Computed values

According to DFT-r2SCAN, CoCuAl2 (I4/mmm) has a unit-cell edge length a of 4.037 Å, a lattice constant c of 11.81 Å, a calculated density of 6.091 g/cc, a mean NN distance of 2.464 Å, a minimum first-shell distance around Al of 2.454 Å and a longest Al–neighbour distance in the first coordination sphere of 2.952 Å.